First-principles data

Within LDA, tetragonal Ti2Pt2SnSi (No. 115) is found to have an energy of mixing from TiPtSn and TiPtSi in the F-43m structure of 20.16 meV/atom.